Simulation summary

| compound | symmetry | case | method | result |
|---|---|---|---|---|
| Hf₂Ti₂CN₃ | Pmm2 | - | PET-OMat-S (machine-learned potential) | formation enthalpy -1.58 eV/atom |
| CdZnSe2 | R3m | -1% biaxial strain in the (0001) plane | SevenNet-l3i5 (machine-learned potential) | strain energy per atom 1.406 meV per atom; avg. in-plane stress (+ = tension) -0.847 GPa |
| Ni₅Si | Cmmm | - | BLYP | computed band gap 0.00 eV |
| Sc₂RuCo | Fm3̄m | - | MS2 | DOS within ~0.2 eV of EF 0.537 states/eV per atom; avg. Fermi velocity vF 5.891 10⁵ m/s |
| LaNiCuGa | R3m | +3% axial strain in the [11̄00] direction | MACE-MPA-0 (machine-learned potential) | cell volume per atom 19.3 Å3/atom |
| Ti₃RuAl₃Sn₂ | P6̄2m | - | OFR2 | DOS within ~0.2 eV of EF 0.706 states/eV per atom |
| LiAgAl2S4 | I-42m | - | r²SCAN | cell volume per atom 20.4 Å3/atom |
| In₂Sb₂S₃Se₃ | R3m | (0001)-plane biaxial strain: +2%, cell clamped out of plane | DSH | computed band gap 1.28 eV |